Simulation summary

A thin (010)-oriented layer of FrLi2As (ca. 14 Å thick, in the ordered crystal's own setting, outermost Li sites occupied by Ag) was studied in DFT-PBEsol, where its mean distance to the nearest neighbour equals 2.768 Å, its height between the outermost atoms equals 12.53 Å and its distance from a replaced site to the nearest atom of the rest of the film equals 2.482 Å.